Simulation summary

orthorhombic La4NiPdN4 (Cmmm) | PBEsol | v_t (polycrystal) 2.704 km/s | Θ_D (elastic) 350.3 K
tetragonal Sr2RuCuO6 (I4/m) | r2SCAN (remark: doubtful: it relaxed to a cell whose proportions differ from the given one's by over 8%) | v_t (polycrystal) 2.932 km/s | Θ_D (elastic) 429.5 K
Sr8Cd2In2Sn3Si (Fmm2) | PET-OMAD-S (machine-learned potential) | v_t (polycrystal) 1.888 km/s | Θ_D (elastic) 194.6 K
triclinic Cu4In4Te3SeS4 (P1) | r2SCAN | v_t (polycrystal) 2.061 km/s | Θ_D (elastic) 235.8 K
tetragonal Sc4Zr2Al2SiC (I4/mmm) | r2SCAN | v_t (polycrystal) 4.093 km/s | Θ_D (elastic) 489.2 K
cubic ZrTi3Ni4Ge4 (P-43m) | r2SCAN | v_t (polycrystal) 3.655 km/s | Θ_D (elastic) 486.8 K
monoclinic Y3LuAs2SbBi (Pm) | PET-OMat-S (machine-learned potential) | v_t (polycrystal) 2.299 km/s | Θ_D (elastic) 252.8 K
tetragonal Ba2Mn2Al5In (I4/mmm) | PET-OMat-S (machine-learned potential) | v_t (polycrystal) 3.069 km/s | Θ_D (elastic) 356.4 K